r²SCAN+rVV10 gives the reaction Si-O + HF → Si-F + H-O of one molecule with one Si-O bond in vitreous SiO2 (for the bond that gave the lowest TS in the search) (remark: barely checked against measurements; a learned potential made the glass; probably about 0.2 eV too low, to judge by coupled cluster on molecules) an E_act with respect to the molecule's most favorable state next to the bond of 0.90 eV.

HISS gives Mn on Hf's site in monoclinic HfO2 (P21/c) (net spin 5 μB at charge +2 and 4 μB at charge +1) (remark: the spin is unsure; the host also self-traps holes; such values missed their lab check) a vertical photoionization energy for hole emission from charge state +2 of 2.05 eV.

transition-state theory on rev-vdW-DF2//r²SCAN+rVV10 gives the reaction O-H* + O-Mg(C5H5)* → (O)2Mg* + CpH (later ligand exchange; following O-H* + MgCp2 → O-Mg(C5H5)* + CpH; the grafted Mg is bonded to one O and one OH of the surface) on amorphous InGaZnO4 with 6.9 OH per nm² (1.16 nm² cell) (remark: r2SCAN+rVV10 missed its lab check on barriers; may be largely strain; one patch of a glass that a learned potential made; the products lie above the transition state) a log10 of the rate constant in s⁻¹ at 100 °C of 7.9, a log10 of the rate constant in s⁻¹ at 200 °C of 8.8, a log10 of the rate constant in s⁻¹ at 300 °C of 9.5 and a log10 of the rate constant in s⁻¹ at 400 °C of 9.9.

B3LYP-D4/C-PCM predicts that NH3-assisted hydrolysis of the Si–N bond in the silicon nitride cluster model SiF3-N(SiH3)2 in aqueous solution (associative pathway, 3 additional explicit waters, etchant concentration 1 mol/L) (remark: this method missed its lab check; ωB97M-V's Si-N barriers are far below those from measured etch rates) has a G(top) − G(bottom) at 25 °C for the two points that set the ωB97M-V barrier of 56.9 kJ/mol.

r²SCAN with semicore states gives an In atom (bonded to 6 O at 2.07 to 2.49 Å) in amorphous In-Ga-Zn oxide (In:Ga:Zn = 3:1:2) (defect-free, quenched sample 3) (remark: such values missed their lab check, which had only other elements; a learned potential made the glass) a nuclear quadrupole interaction constant C_Q(¹¹⁵In) of 295 MHz.

ωB97M-V//ωB97X-D3(BJ) gives the reaction TeBr4(g) + e⁻ → TeBr3(g) + Br⁻(g) (remark: not checked against measurements) a reaction threshold energy from thermochemistry at 0 K of -1.52 eV.

rev-vdW-DF2 predicts that SiH2Cl(ads) on Cu(111) has a shortest interfacial Si–Cu bond, adsorbate Si to surface Cu of 2.29 angstrom, a shortest interfacial H–Cu bond, adsorbate H to surface Cu of 1.74 angstrom, a longest Si-H bond length in the adsorbate of 1.60 angstrom and an intra-adsorbate Si–Cl bond length of 2.13 angstrom.

r²SCAN gives a substitutional magnesium atom (Mg_Si) in Si (global-minimum configuration found for each charge state) (remark: the spin is unsure) a defect relaxation volume in charge state +1 at EF = E_VBM of 12.3 Å³, a relaxation volume for q = +1, EF at the CBM of 9.4 Å³, a linear strain dependence of the formation energy under in-plane biaxial tension on (001), defect charge +1, Fermi level pinned at the valence band edge of -94 meV/% and a ∂E_form/∂ε for [110] uniaxial loading with free lateral relaxation, tensile strain positive, charge +1, Fermi energy at the VBM of -44 meV/%.

rev-vdW-DF2 gives the reaction Zr(Cp)* → Zr(cyclo[CCHCHCHCH])* + H* on Si-terminated ZrSi2(021) (axes c < a < b) (remark: this method puts whole depositions too far uphill) a ΔEr (each adsorbed species calculated separately) of 0.34 eV.

r²SCAN+rVV10 gives the polar Pca2₁ phase of Hf0.5Zr0.5O2 with 6.25 cat.% Y and 6.25 cat.% Ta (unstressed, a single quasi-random Hf14Zr14Y2Ta2O64 supercell, uniform P reversal in which polar and spacer layers trade places) an average displacement of the anions with respect to the cations of 0.570 angstrom and an effective charge of an anion over its travel of -1.96 e.

r²SCAN+rVV10 gives a Hf adatom on Ta(110) (remark: this method missed its lab check on barriers) an adatom migration barrier for hopping in the most favorable direction of 0.366 eV.

rev-vdW-DF2 gives MoO2Br adsorbed on Si-terminated tetragonal MoSi2(112) (remark: the surface itself rearranges) a vibrational zero-point energy change accompanying adsorption of 0.04 eV, a sum of net atomic Bader charges over the adsorbate of -1.77 e, a ΔΦ upon adsorption (1 adsorbate per 1.24 nm²) of 0.65 eV and a highest-frequency harmonic mode of the adsorbate of 607 cm⁻¹.

r²SCAN on HSE06 geometries gives Ge on N's site in wurtzite AlN (P63mc) (charge +2, spin 3/2, about C3v symmetry, nucleus: Al with 4 N at 1.86 to 2.11 Å, 1 Ge at 2.44 Å and 3 Al at 2.61 Å, 2.44 Å from the atom with the most spin) (remark: the isotropic part lacks core polarization) an isotropic ²⁷Al HFCC of -13.2 MHz and an axial part b of the aluminum-27 hyperfine interaction (A∥ = A_iso + 2b) of 2.78 MHz.

HSE06 on r²SCAN+rVV10 geometries gives t-phase ZrO2 (P42/nmc) with 6.25 cation % Y filled layer by layer into adjacent cation planes stacked along [010] of the polar phase and compensating vacancies at 1.56% of the O positions (relaxed lattice, Zr30Y2O63 simulation cell) (remark: not checked against measurements) a ΔE_HOMO relative to the polar Pca2_1 phase, aligned at the anions of -0.07 eV and a CBM position referenced to the CBM of the polar Pca21 phase, using anion alignment of 0.60 eV.

r²SCAN gives SiGe (F-43m) with In on 1.56% of the Ge sites (3.7×10²⁰ cm⁻³) (ordered alloy, periodic array of neutral dopants, at the undoped r2SCAN lattice, no spin-orbit coupling) (remark: the same calculation in HSE06 missed its lab check) a computed bandgap shift upon doping, measured between the host-like band edges of -0.079 eV.

optB88-vdW//rev-vdW-DF2 gives SiCl3F on Ni/Si-terminated NiSi(111) (remark: the same calculation in rev-vdW-DF2 missed its lab check) an Ead (negative = bound) of -0.50 eV and a formation energy referenced to gas-phase HF, SiH4, HCl and H2 of -4.26 eV.

r²SCAN+rVV10 gives initially bare TiN(100), after adsorbing 5.6 Cl per nm² (0.71 nm² cell) (remark: from a provisional projection) a mean ICOHP of the intact Ti–N back bonds before modification, for surface Ti bonded to 1 Cl of the added atoms of -3.52 eV and an avg. ICOHP (Ti–N back bonds, intact), after modification, surface Ti bound to 1 added Cl of -3.02 eV.

PBEsol ΔSCF on r²SCAN+rVV10 geometries gives a surface O atom (bonded to 2 Ru, and to Si of the adsorbate; 0.5 Å above the adsorbate-free surface's top heavy atom) beside reacted Si2Cl6 (split into Cl4Si2 (on O and Ru) and 2 × Cl (on Ru)) on O-precovered Ru(0001) (0.25 ML, hcp sites, 2×2) (at a coverage of 0.99/nm²) (remark: its lab check passed, but had no case like this; other products may be lower) an O 1s core-level binding energy relative to EF (calibrated against one experimental peak) of 530.73 eV.

RPBE predicts that bare RuAl(110) has a work function of 4.59 eV.

rev-vdW-DF2 predicts that Co(CH2CCH2)(CO) adsorbed on Co(0001) has a sum of net atomic Bader charges over the adsorbate of -0.97 e, a ΔΦ upon adsorption (1 adsorbate per 0.85 nm²) of -0.51 eV and a highest-frequency harmonic mode of the adsorbate of 3055 cm⁻¹.

harmonic transition-state theory on r²SCAN+rVV10//rev-vdW-DF2 predicts that the reaction Mo(N(CH3)2)* → Mo(CH3NCH2)* + H* on Mo(111) (remark: the same calculation in rev-vdW-DF2 missed its lab check on barriers; the barrier may be too low, as DFT didn't follow the whole path) has a log10 of the forward rate constant in s⁻¹ at 200 °C of 8.2, a log10 of the forward rate constant in s⁻¹ at 300 °C of 9.0, a log10 of the forward rate constant in s⁻¹ at 400 °C of 9.6 and a lg(k_rev/s⁻¹) at 300 °C, site-normalised, unit coverages of 6.9.

PBE0-D3(BJ)/SMD//B3LYP-D4 predicts that the aqueous H2O + Si(OH)3(N(SiH3)2) reaction that gives Si(OH)4 + SiH3(NHSiH3) (solutes in molecular (undissociated) form, 1 M in pure water, implicit solvation only) (remark: checked against only a few measurements) has a ΔG at 25 °C of -37.3 kJ/mol.

r²SCAN+rVV10 gives monoclinic (P21/c) ZrO2 with La on 18.8% of the cation sites and compensating vacancies on 4.69% of the O sites (stress-free, one quasi-random Zr26La6O61 cell) an effective coordination of La atoms of 6.6, an average bond length lav of La of 2.404 angstrom, an effective coordination of Zr atoms of 6.3, an average bond length lav of Zr of 2.135 angstrom, an effective coordination of O atoms of 3.2 and an average bond length lav of O of 2.158 angstrom.

r²SCAN+rVV10 gives antipolar orthorhombic (Pbca) ZrO2 with Si on 12.5% of the cation sites, with the dopants filling adjacent cation planes in turn, normal to the polar phase's a axis (relaxed lattice, Zr28Si4O64 simulation cell) an effective coordination of Si atoms of 4.5, an average bond length lav of Si of 1.731 angstrom, an effective coordination of Zr atoms of 6.7, an average bond length lav of Zr of 2.143 angstrom, an effective coordination of O atoms of 2.9 and an average bond length lav of O of 2.047 angstrom.